{"compound": "tetragonal MgNi2Cu", "space_group": "I4/mmm", "method": "DFT (r2SCAN)", "volume-specific absorption cross-section σ_abs/V of a small sphere in H₂O (400–700 nm) [μm²/μm³]": 20, "volume-specific absorption cross-section σ_abs/V of a small sphere in H₂O (700–1350 nm) [μm²/μm³]": 5.6}
{"compound": "orthorhombic Zr2PdC", "space_group": "Cmcm", "method": "DFT (r2SCAN)", "interband contribution to ε_2 at 3 eV": 13, "interband contribution to ε_2 at 5 eV": 10}
{"compound": "BaAg2Te2", "space_group": "P-1", "method": "r2SCAN+rVV10", "d_NN(Ag–Te) [Å]": 2.83, "d_NN(Ba–Te) [Å]": 3.37}
{"compound": "Y3Ni2", "space_group": "R-3", "method": "DFT (r2SCAN)", "unscreened Drude plasma energy [eV]": 1.71, "smallest principal value of unscreened ħω_p [eV]": 1.65, "first (lowest) plasmon energy [eV]": 12.83, "localized surface plasmon resonance quality factor −ε_1/ε_2 at 633 nm": 0.21, "solar absorptance at zero transmittance [%]": 40, "fraction of daylight transmitted by a 10-nm-thick film [%]": 25}